HSE06 with spin-orbit coupling where it matters, at 300 K run on La2CrO6 [C2/c] finished: density-of-states mass of the electrons in HSE06 = 6.85 mₑ
LDA run on V8C7 (vanadium carbide) [P4_332, #212] finished: volume = 9.1 Å³ per atom
HSE06 run on CaNbO4 [P21/c] finished: volume = 12.3 Å³ per atom
r2SCAN run on intermetallic K2AuHg [P2_1/m, #11] finished: density = 5.62 g/cm³, energy above competing phases = -12 meV/atom, cohesive energy = 1.72 eV/atom, states at Fermi level = 0.41 per eV per atom
r2SCAN run on intermetallic Ho4Ni3Zn [Pmm2, #25], (001)-oriented surface (remark: on the first side of (001), N next to Ho, H to Ho and Ni) finished: barrier to splitting adsorbed NH3 in r2SCAN = 0.58 eV, energy of NH3's fragments side by side in r2SCAN = -2.12 eV, transition-state energy for splitting NH3 in r2SCAN = -0.247 eV
r2SCAN run on BeAg2SiS4 [Pc, #7], (010)-oriented surface finished: surface energy = 0.27 J/m²
r2SCAN+rVV10 run on Ni4Be3Ge [P4/mmm] finished: bulk modulus = 200 GPa
BEEF-vdW, on RPBE's structures run on Zr2PdGe [P21/m], (100) surface, slab: large finished: adsorption energy of C by BEEF-vdW = 1.09 eV, adsorption energy of CH3 by BEEF-vdW = 0.73 eV, adsorption energy of C less that of CH3 by BEEF-vdW = 0.35 eV
r2SCAN+rVV10 run on InSbSe [P2_1/m, #11] finished: energy above competing phases = -9 meV/atom
optB86b-vdW run on SnSiSe2 [Pmc2_1, #26] finished: density = 5.27 g/cm³, energy above competing phases = 137 meV/atom
r2SCAN run on intermetallic MnCoGa2 [P4/mmm, #123] finished: shear modulus = 69 GPa, Young's modulus = 173 GPa
PBEsol run on intermetallic Ti4Zn3Ga [Pmmm, #47] finished: density = 6.37 g/cm³, energy above competing phases = 0 meV/atom, states at Fermi level = 1.02 per eV per atom
r2SCAN run on V3Sn [Cmcm] finished: magnetic moment = 0.00 μB per atom
r2SCAN run on intermetallic ThSn2 [Cmcm, #63], (010)-oriented surface finished: surface energy = 1.06 J/m²
r2SCAN run on EuMg2As2 [P-3m1] finished: shear modulus = 41 GPa, Young's modulus = 98 GPa
r2SCAN run on SrPt5Si2 (strontium platinum silicide) [Immm, #71], (110)-oriented surface finished: work function = 3.92 eV
r2SCAN run on Zr4FeCa4Ge7O28 [P1, #1] (remark: the magnetic order is undecided) finished: largest atomic moment = 2.92 μB, magnetisation = 0.08 T, lead of parallel spins over the best other order = 0.0 meV per magnetic atom
r2SCAN+rVV10 run on Li2SrSe2 [P-3m1] finished: volume = 22.9 Å³ per atom
PBE0 run on InNbO4 [P2/c] finished: theoretical band gap = 5.63 eV
r2SCAN run on UCoAs2 (uranium cobalt arsenide) [P4/nmm, #129], (102)-oriented surface finished: surface energy = 1.20 J/m²
r2SCAN run on LaPt12B6 [Cmc21] finished: volume = 14.1 Å³ per atom
HSE06 run on K2HgSnTe4 (potassium mercury tin telluride) [I-42m, #121] finished: theoretical band gap = 1.27 eV
HSE06 run on Zn3BeTe4 (zinc beryllium telluride) [P-43m, #215] finished: theoretical band gap = 2.77 eV
r2SCAN run on intermetallic LaPdIn2 [Cmcm, #63], (170)-oriented surface finished: surface energy = 0.90 J/m²
r2SCAN run on SrCa4Au2O8 (strontium calcium gold oxide) [I4/mmm, #139] finished: formation energy = -2.24 eV per atom
r2SCAN run on Fe2CrAl [Fm-3m] finished: theoretical band gap = 0.00 eV
r2SCAN+rVV10 run on La2NiSb2 [P63/mmc] finished: formation energy = -1.17 eV per atom
r2SCAN run on Sc6Ni2Ge (scandium nickel germanide) [Immm, #71] finished: formation energy = -0.46 eV per atom
HSE06 with spin-orbit coupling where it matters, at 300 K run on TlTaSe3 (thallium tantalum selenide) [Pnma, #62] finished: density-of-states mass of the holes in HSE06 = 2.40 mₑ
r2SCAN run on Mg3HgSe4 (magnesium mercury selenide) [P-43m, #215] finished: volume = 27.0 Å³ per atom
r2SCAN run on HgCd2S3 (mercury cadmium sulfide) [Cc, #9], (010)-oriented surface finished: surface energy = 0.36 J/m²
r2SCAN run on Ba2CuScO4 (barium copper scandium oxide) [P4/mmm, #123] finished: density = 5.47 g/cm³, energy above competing phases = -41 meV/atom, cohesive energy = 5.72 eV/atom